DFT results

InGaAlBN4 [I-4] by PBEsol (remark: without LO-TO splitting) -> maximum zone-center phonon frequency (no LO-TO splitting) 753 cm^-1
Ba2CaCl6 [#189] by r2SCAN+D3(BJ) (remark: without LO-TO splitting) -> maximum zone-center phonon frequency (no LO-TO splitting) 242 cm^-1
Ga4PBiSb2 [#160] by PET-MAD-S 1.6 (machine-learned potential) (remark: without LO-TO splitting) -> maximum zone-center phonon frequency (no LO-TO splitting) 344 cm^-1
Cd3Zn2S4Se [R3m], -1.5% uniaxial strain along [11-20], other dimensions held by Stillinger-Weber (force field) (remark: without LO-TO splitting) -> maximum zone-center phonon frequency (no LO-TO splitting) 451 cm^-1
CdScSe2 [#123] by PET-OMat-S (machine-learned potential) (remark: without LO-TO splitting) -> maximum zone-center phonon frequency (no LO-TO splitting) 191 cm^-1
CrSi2-type tantalum digermanide by SevenNet-0 (machine-learned potential) (remark: without LO-TO splitting) -> maximum zone-center phonon frequency (no LO-TO splitting) 216 cm^-1
HfTiNb2Ge2 [I4mm] by HSE06 (remark: without LO-TO splitting) -> maximum zone-center phonon frequency (no LO-TO splitting) 306 cm^-1
CaGeF4 [#38] by r²SCAN (remark: without LO-TO splitting) -> maximum zone-center phonon frequency (no LO-TO splitting) 389 cm^-1
Zn7Se2Te5 [#12] by PBEsol (remark: without LO-TO splitting) -> maximum zone-center phonon frequency (no LO-TO splitting) 230 cm^-1
La3As2Bi [P-3m1] by r²SCAN (remark: without LO-TO splitting) -> maximum zone-center phonon frequency (no LO-TO splitting) 176 cm^-1
NiAs-type ScTe [P63/mmc], -1% uniaxial strain along [1-100] by PET-MAD-S 1.6 (machine-learned potential) (remark: without LO-TO splitting) -> maximum zone-center phonon frequency (no LO-TO splitting) 221 cm^-1
NaSbSe2 [#166], -1.5% biaxial strain in the (11-20) plane by HSE06 (remark: without LO-TO splitting) -> maximum zone-center phonon frequency (no LO-TO splitting) 198 cm^-1
aluminum trichloride (AlCl3) [#148] by HSE06+D3 (remark: without LO-TO splitting) -> maximum zone-center phonon frequency (no LO-TO splitting) 455 cm^-1
SrCuH4 [#140] by PBEsol (remark: without LO-TO splitting) -> maximum zone-center phonon frequency (no LO-TO splitting) 1581 cm^-1
Ga2S2Se [#9], -3% biaxial strain in the (001) plane, other dimensions held by PBEsol (remark: without LO-TO splitting) -> maximum zone-center phonon frequency (no LO-TO splitting) 393 cm^-1
IrAlF6 [#148] by HISS (remark: without LO-TO splitting) -> maximum zone-center phonon frequency (no LO-TO splitting) 705 cm^-1